crystal	space group	system	expt.	functional	remark	result
PbCdSTe	R3m	-	-	WC	-	calculated gap between the highest occupied and lowest unoccupied levels 0.136 eV
Ba$_{3}$Al$_{3}$SiGe$_{2}$	R32	(10$\bar{1}$0) surface plane, 4.4 Å thick film	-	PBEsol	doubtful: it includes the strain energy of another functional's geometry	surface energy σ 0.84 J m⁻²
rubidium fluosilicate (Rb$_{2}$SiF$_{6}$)	Fm$\bar{3}$m	(110) surface plane, 9.1 Å thick film	-	SevenNet-l3i5 (machine-learned potential)	-	surface energy σ 0.18 J m⁻²
Tl$_{2}$Ga$_{2}$SeTe$_{3}$	Fmm2	neutral vacant Te site (site 2 of 2), 32-atom host supercell, chemical potentials taken from the elemental phases	-	LDA	doubtful: it includes the strain energy of another functional's geometry	formation energy E$_{f}$ 2.01 eV
Ga$_{6}$P$_{5}$As	Cm	neutral vacant Ga site (site 3 of 6), 36 atoms per supercell	-	HSE03	doubtful: the step to a band edge, which was taken from another method's bands, may not hold here	calculated maximum gap around the Fermi energy 0.365 eV; calculated gap between the highest occupied and lowest unoccupied levels 0.000 eV
antifluorite potassium chloroplatinate	Fm$\bar{3}$m	Sr dopant on a K site, 1-in-8 replacement	-	PBEsol	-	calculated maximum gap around the Fermi energy 1.554 eV; calculated gap between the highest occupied and lowest unoccupied levels 0.000 eV
zirconium oxide (ZrO$_{2}$)	P4$_{2}$/nmc	(100) surface plane, 9.0 Å thick film	ZrO2 (phase not stated): electron affinity = 2.07 eV	r²SCAN+rVV10	-	CBM depth below vacuum 1.88 eV
VMoN$_{2}$	P$\bar{3}$m1	-	-	PBEsol	-	density of electronic states g(E) within roughly 0.2 eV on either side of the Fermi level 0.465 states/eV per atom; average Fermi velocity 5.025 10⁵ m/s
Au$_{3}$Cu	P4/mmm	(110) surface plane, 8.1 Å thick film	-	PBEsol	-	WF 5.09 eV
zircon-type scandium orthoarsenate	-	(110) surface plane, 7.2 Å thick film	-	PBE	-	calculated band-gap energy 3.10 eV
ZrTi$_{2}$O	Cmmm	(100) surface plane, 11.7 Å thick film	-	PBEsol	-	WF 3.93 eV
fluorite-type cobalt disilicide	Fm$\bar{3}$m	neutral Si antisite on the Co site, Co-rich case, periodic cell with 24 atoms	-	PW91	doubtful: it includes the strain energy of another functional's geometry	formation energy E$_{f}$ 3.11 eV
Sc$_{2}$SeTe$_{2}$	-	neutral vacant Sc site in a sheet, 35-atom host supercell, chemical potentials taken from the elemental phases	-	SevenNet-l3i5 (machine-learned potential)	-	formation energy E$_{f}$ 3.91 eV
CoFe	R$\bar{3}$m	(11$\bar{2}$0) surface plane, 5.0 Å thick film	-	PBEsol	-	largest local magnetic moment (spin contribution) 2.865 μ_B
BiSbTe$_{3}$	-	Si dopant on a Sb site in a sheet, with 25% silicon and +0.8% equibiaxial strain in the sheet plane	-	WC	-	WF 4.93 eV
CaIn$_{2}$	P6$_{3}$/mmc	-	-	SCAN	-	density of electronic states g(E) within roughly 0.4 eV on either side of the Fermi level 0.164 states/eV per atom